Calculated properties

| Formula | Space group | Method | Permittivity at 633 nm (ε1) | Permittivity at 633 nm (ε2) |
|---|---|---|---|---|
| PdZn11In | C2/m | r²SCAN | -29 | 30 |
| Pd2AsTe | P-6m2, hexagonal | r²SCAN | -14 | 14 |
| Tl2RhF8 | C2/m | r²SCAN | 2.8 | 3.1 |
| Sc3Pd5Zn | P63/mcm | r²SCAN | 0.35 | 11 |
| Y6CuSe5 | C2/m, monoclinic | r²SCAN | -1.1 | 7.1 |
| LuTiGe | P4/nmm, tetragonal | r²SCAN | 11 | 15 |
| Ag2Se | Fm-3m, cubic | r²SCAN | 4.7 | 7.3 |
| Sr3LaZn4 | P4/mmm, tetragonal | r²SCAN | -6.9 | 14 |
| Ca2Pd3GaGe4 | P-4m2, tetragonal | r²SCAN | -7.0 | 13 |
| Y3Mg3Cu2Au | P-62m, hexagonal | r²SCAN | -8.2 | 19 |
| La3Au2Zn2Ge4 | Immm, orthorhombic | r²SCAN | 6.4 | 20 |
| Y2Mg2Ag | I4/mmm, tetragonal | r²SCAN | -8.0 | 17 |
| Zr2Zn | I4/mmm, tetragonal | r²SCAN | 1.1 | 23 |
| InNbS2 | P-6m2, hexagonal | r²SCAN | 7.6 | 10 |
| Sc2Ni2Cu | C2/c, monoclinic | r²SCAN | -2.2 | 20 |
| YCoP | P63/mmc | r²SCAN | -5.1 | 11 |